{"compound": "InBa2NbO6", "space_group": "P4/mmm", "method": "SevenNet-0 (machine-learned potential)", "remark": "without LO-TO splitting", "highest zone-center phonon frequency [cm-1]": 696}